Computed values

With r²SCAN, we obtain for TiIr2In (I4/mmm) (at the lattice parameters of HfIr2In) (remark: doubtful) a Drude plasma energy (mean over directions) of 4.688 eV, a Drude plasma energy (in the basal plane) of 2.037 eV, a resistivity times mean free path, ρλ (mean over directions) of 16.01 10⁻¹⁶ Ω m² and a resistivity times mean free path, ρλ (in the basal plane) of 77.25 10⁻¹⁶ Ω m². Calculations on CaLaIr (I4mm) (on the lattice of CaLaNi) with r²SCAN yield a Drude plasma energy (mean over directions) of 2.838 eV, a Drude plasma energy (in the basal plane) of 3.266 eV, a resistivity times mean free path, ρλ (mean over directions) of 28.86 10⁻¹⁶ Ω m² and a resistivity times mean free path, ρλ (in the basal plane) of 22.32 10⁻¹⁶ Ω m². With GGA-PBEsol, we obtain for V3SnN (Pm-3m) a Drude plasma energy (mean over directions) of 3.351 eV, a resistivity times mean free path, ρλ (mean over directions) of 11.92 10⁻¹⁶ Ω m², a Poisson's ratio (Hill average) of 0.313, a longitudinal speed of sound in a polycrystal of 6.747 km/s, a transverse speed of sound in a polycrystal of 3.522 km/s and an elastic Debye temperature of 503.8 K. Calculations on Sr2Si3Al (P-6m2) with r²SCAN yield a Drude plasma energy (mean over directions) of 4.635 eV, a Drude plasma energy (in the basal plane) of 5.341 eV, a Drude plasma energy (along c) of 2.718 eV, a resistivity times mean free path, ρλ (mean over directions) of 16.59 10⁻¹⁶ Ω m², a resistivity times mean free path, ρλ (in the basal plane) of 12.82 10⁻¹⁶ Ω m² and a resistivity times mean free path, ρλ (along c) of 40.27 10⁻¹⁶ Ω m². Calculations on TiZrGe (P4/nmm) (on the lattice of TiVGe) with r²SCAN yield a Drude plasma energy (mean over directions) of 4.193 eV, a Drude plasma energy (in the basal plane) of 4.175 eV, a Drude plasma energy (along c) of 4.230 eV, a resistivity times mean free path, ρλ (mean over directions) of 13.96 10⁻¹⁶ Ω m², a resistivity times mean free path, ρλ (in the basal plane) of 14.42 10⁻¹⁶ Ω m² and a resistivity times mean free path, ρλ (along c) of 13.13 10⁻¹⁶ Ω m². Calculations on Sr2Cd2SiGe (P4mm) (on the lattice of Sr2Mg2SiGe) with GGA-PBEsol (remark: doubtful) yield a Drude plasma energy (mean over directions) of 2.078 eV, a Drude plasma energy (in the basal plane) of 2.461 eV, a resistivity times mean free path, ρλ (mean over directions) of 58.12 10⁻¹⁶ Ω m², a resistivity times mean free path, ρλ (in the basal plane) of 44.06 10⁻¹⁶ Ω m² and a resistivity times mean free path, ρλ (along c) of 160.6 10⁻¹⁶ Ω m². With r²SCAN, we obtain for CaAuSi (Pmma) a Drude plasma energy (mean over directions) of 4.544 eV and a resistivity times mean free path, ρλ (mean over directions) of 18.70 10⁻¹⁶ Ω m². With r²SCAN, we obtain for AuIn2Sn2Sb (R-3m) a Drude plasma energy (mean over directions) of 7.393 eV, a Drude plasma energy (in the basal plane) of 7.862 eV, a Drude plasma energy (along c) of 6.353 eV, a resistivity times mean free path, ρλ (mean over directions) of 10.42 10⁻¹⁶ Ω m², a resistivity times mean free path, ρλ (in the basal plane) of 9.642 10⁻¹⁶ Ω m² and a resistivity times mean free path, ρλ (along c) of 12.43 10⁻¹⁶ Ω m². With GGA-PBEsol, we obtain for V3PdN (Pm-3m) a Drude plasma energy (mean over directions) of 4.027 eV, a resistivity times mean free path, ρλ (mean over directions) of 8.814 10⁻¹⁶ Ω m², a Poisson's ratio (Hill average) of 0.300, a longitudinal speed of sound in a polycrystal of 7.279 km/s, a transverse speed of sound in a polycrystal of 3.892 km/s and an elastic Debye temperature of 568.9 K. Calculations on VRu3B (Pm-3m) with GGA-PBEsol yield a Drude plasma energy (mean over directions) of 4.005 eV, a resistivity times mean free path, ρλ (mean over directions) of 13.23 10⁻¹⁶ Ω m², a Poisson's ratio (Hill average) of 0.235, a longitudinal speed of sound in a polycrystal of 7.327 km/s, a transverse speed of sound in a polycrystal of 4.313 km/s and an elastic Debye temperature of 611.9 K. With r²SCAN, we obtain for Sc2HfAg (P4/mmm) a Drude plasma energy (mean over directions) of 3.803 eV, a Drude plasma energy (in the basal plane) of 4.208 eV, a Drude plasma energy (along c) of 2.823 eV, a resistivity times mean free path, ρλ (mean over directions) of 12.50 10⁻¹⁶ Ω m², a resistivity times mean free path, ρλ (in the basal plane) of 10.40 10⁻¹⁶ Ω m² and a resistivity times mean free path, ρλ (along c) of 20.98 10⁻¹⁶ Ω m². Calculations on D022 NbGa3 (uniaxially strained by -0.8% along [001]) with GGA-PBEsol (remark: doubtful) yield a Drude plasma energy (mean over directions) of 2.336 eV and a Drude plasma energy (along c) of 2.394 eV. Calculations on SrAu4Sb (F-43m) with r²SCAN yield a Drude plasma energy (mean over directions) of 3.554 eV, a resistivity times mean free path, ρλ (mean over directions) of 21.99 10⁻¹⁶ Ω m², a Poisson's ratio (Hill average) of 0.405, a longitudinal speed of sound in a polycrystal of 3.095 km/s, a transverse speed of sound in a polycrystal of 1.239 km/s and an elastic Debye temperature of 149.9 K. Calculations on SrPtPdGa2 (I-4m2) with GGA-PBEsol yield a Drude plasma energy (mean over directions) of 4.348 eV, a Drude plasma energy (in the basal plane) of 4.184 eV, a Drude plasma energy (along c) of 4.659 eV, a resistivity times mean free path, ρλ (mean over directions) of 14.89 10⁻¹⁶ Ω m², a resistivity times mean free path, ρλ (in the basal plane) of 13.57 10⁻¹⁶ Ω m² and a resistivity times mean free path, ρλ (along c) of 18.50 10⁻¹⁶ Ω m². Calculations on LuYInGa (P4mm) with r²SCAN yield a Drude plasma energy (mean over directions) of 4.441 eV, a Drude plasma energy (in the basal plane) of 4.553 eV, a Drude plasma energy (along c) of 4.208 eV, a resistivity times mean free path, ρλ (mean over directions) of 16.81 10⁻¹⁶ Ω m², a resistivity times mean free path, ρλ (in the basal plane) of 16.26 10⁻¹⁶ Ω m² and a resistivity times mean free path, ρλ (along c) of 18.03 10⁻¹⁶ Ω m². With GGA-PBEsol, we obtain for TiPtCu4 (F-43m) (remark: doubtful: two programs disagree under PBEsol) a Drude plasma energy (mean over directions) of 2.231 eV and a resistivity times mean free path, ρλ (mean over directions) of 34.53 10⁻¹⁶ Ω m². Calculations on LaAu4Zn (F-43m) with GGA-PBEsol yield a Drude plasma energy (mean over directions) of 3.429 eV, a resistivity times mean free path, ρλ (mean over directions) of 15.61 10⁻¹⁶ Ω m² and a longitudinal speed of sound in a polycrystal of 3.089 km/s. With GGA-PBEsol, we obtain for SrCa2Ga3 (P4/mmm) a Drude plasma energy (mean over directions) of 5.698 eV, a Drude plasma energy (in the basal plane) of 5.831 eV, a Drude plasma energy (along c) of 5.423 eV, a resistivity times mean free path, ρλ (mean over directions) of 12.00 10⁻¹⁶ Ω m², a resistivity times mean free path, ρλ (in the basal plane) of 11.67 10⁻¹⁶ Ω m² and a resistivity times mean free path, ρλ (along c) of 12.71 10⁻¹⁶ Ω m². Calculations on Ca2Mg3Ag (R-3m) with r²SCAN yield a Drude plasma energy (mean over directions) of 5.516 eV, a Drude plasma energy (in the basal plane) of 5.567 eV, a Drude plasma energy (along c) of 5.412 eV, a resistivity times mean free path, ρλ (mean over directions) of 13.34 10⁻¹⁶ Ω m², a resistivity times mean free path, ρλ (in the basal plane) of 12.85 10⁻¹⁶ Ω m² and a resistivity times mean free path, ρλ (along c) of 14.45 10⁻¹⁶ Ω m². With GGA-PBEsol, we obtain for TiMoGe (Pmm2) (remark: doubtful) a Drude plasma energy (mean over directions) of 1.906 eV. With GGA-PBEsol, we obtain for AlLaSn (I4/mmm) a Drude plasma energy (mean over directions) of 3.499 eV, a Drude plasma energy (in the basal plane) of 3.695 eV, a Drude plasma energy (along c) of 3.069 eV, a resistivity times mean free path, ρλ (mean over directions) of 21.01 10⁻¹⁶ Ω m², a resistivity times mean free path, ρλ (in the basal plane) of 20.15 10⁻¹⁶ Ω m² and a resistivity times mean free path, ρλ (along c) of 22.96 10⁻¹⁶ Ω m². Calculations on Zr2V3Al (R-3m) with GGA-PBEsol (remark: doubtful) yield a Drude plasma energy (mean over directions) of 3.928 eV, a Drude plasma energy (along c) of 3.846 eV and a resistivity times mean free path, ρλ (along c) of 8.748 10⁻¹⁶ Ω m². Calculations on BaMg2Si2 (I4/mmm) with GGA-PBEsol (remark: doubtful: two programs disagree under PBEsol) yield a Drude plasma energy (mean over directions) of 2.481 eV, a Drude plasma energy (along c) of 2.321 eV and a resistivity times mean free path, ρλ (along c) of 41.00 10⁻¹⁶ Ω m². Calculations on HfTaCu (P4/nmm) with GGA-PBEsol yield a Drude plasma energy (mean over directions) of 4.122 eV, a Drude plasma energy (in the basal plane) of 4.587 eV, a resistivity times mean free path, ρλ (mean over directions) of 9.530 10⁻¹⁶ Ω m², a resistivity times mean free path, ρλ (in the basal plane) of 7.473 10⁻¹⁶ Ω m² and a resistivity times mean free path, ρλ (along c) of 21.20 10⁻¹⁶ Ω m². Calculations on SrCuAlSi2 (I-4m2) with GGA-PBEsol (remark: doubtful) yield a Drude plasma energy (mean over directions) of 3.537 eV, a Drude plasma energy (in the basal plane) of 3.783 eV, a Drude plasma energy (along c) of 2.985 eV, a resistivity times mean free path, ρλ (mean over directions) of 26.49 10⁻¹⁶ Ω m², a resistivity times mean free path, ρλ (in the basal plane) of 24.38 10⁻¹⁶ Ω m² and a resistivity times mean free path, ρλ (along c) of 32.06 10⁻¹⁶ Ω m². Calculations on In2GaTe2Se (P-3m1) (+3% (11-20) biaxial strain) with r²SCAN yield a Drude plasma energy (mean over directions) of 5.399 eV, a resistivity times mean free path, ρλ (mean over directions) of 14.63 10⁻¹⁶ Ω m², an energy relative to the unstrained cell of 11.10 meV/atom and a mean in-plane stress, positive in tension of 2.272 GPa. With GGA-PBEsol, we obtain for Sr2Ag2SiGe (P4mm) (remark: doubtful) a Drude plasma energy (mean over directions) of 3.612 eV, a Drude plasma energy (in the basal plane) of 4.197 eV, a resistivity times mean free path, ρλ (mean over directions) of 18.02 10⁻¹⁶ Ω m², a resistivity times mean free path, ρλ (in the basal plane) of 13.36 10⁻¹⁶ Ω m² and a resistivity times mean free path, ρλ (along c) of 59.58 10⁻¹⁶ Ω m². Calculations on Si3C (P3m1) (pressure: 15 GPa) with r²SCAN (remark: doubtful) yield a Drude plasma energy (mean over directions) of 5.276 eV, a Drude plasma energy (in the basal plane) of 5.780 eV, a Drude plasma energy (along c) of 4.085 eV, a resistivity times mean free path, ρλ (mean over directions) of 13.72 10⁻¹⁶ Ω m², a resistivity times mean free path, ρλ (in the basal plane) of 11.95 10⁻¹⁶ Ω m² and a resistivity times mean free path, ρλ (along c) of 19.51 10⁻¹⁶ Ω m². Calculations on Cu2In (R3m) with r²SCAN yield a Drude plasma energy (mean over directions) of 7.980 eV, a Drude plasma energy (in the basal plane) of 7.798 eV, a Drude plasma energy (along c) of 8.331 eV, a resistivity times mean free path, ρλ (mean over directions) of 9.100 10⁻¹⁶ Ω m², a resistivity times mean free path, ρλ (in the basal plane) of 9.227 10⁻¹⁶ Ω m² and a resistivity times mean free path, ρλ (along c) of 8.857 10⁻¹⁶ Ω m². Calculations on L12 Ni3Sn (Pm-3m) with r²SCAN (remark: doubtful: two programs disagree under PBEsol) yield a Drude plasma energy (mean over directions) of 1.680 eV. With r²SCAN, we obtain for MoRh2Al (P4/mmm) a Drude plasma energy (mean over directions) of 5.249 eV, a Drude plasma energy (in the basal plane) of 5.380 eV, a Drude plasma energy (along c) of 4.975 eV, a resistivity times mean free path, ρλ (mean over directions) of 13.55 10⁻¹⁶ Ω m², a resistivity times mean free path, ρλ (in the basal plane) of 12.75 10⁻¹⁶ Ω m² and a resistivity times mean free path, ρλ (along c) of 15.50 10⁻¹⁶ Ω m². Calculations on Au2Pd2In (C2/m) (at the lattice parameters of Au2Cu2In) with r²SCAN (remark: doubtful) yield a Drude plasma energy (mean over directions) of 7.791 eV.